Calculated properties

HSE12+SOC gives the (001) surface plane of Y2PbTe4 (C2/m) (film thickness 13.6 Å) a calculated smallest direct gap of 1.132 eV.

HSE06 predicts that the (11-20) surface plane of Rb2LiCoCl6 (P-3m1) (film thickness 6.8 Å) has a calculated smallest direct gap of 3.663 eV.

HSE06 predicts that ordered CdS0.5Se0.5 (I41/amd) has a calculated smallest direct gap of 1.506 eV.

HSE12s predicts that CdSnHg2Se4 (Pmn21) has a calculated smallest direct gap of 1.530 eV.

HSE06 gives the (010) surface plane of CdSiN2 (Pna21) (film thickness 16.7 Å) a calculated smallest direct gap of 3.010 eV.

HSE06+D3 gives a sheet of KSnFBr2 (P21/m) (1 layer thick) a calculated smallest direct gap of 4.102 eV.

LDA gives the (010) surface of Ba2GeNAs (P21/m) (10.4 Å film) a calculated smallest direct gap of 0.356 eV.

r²SCAN gives B2NP (R3m) a calculated smallest direct gap of 1.533 eV.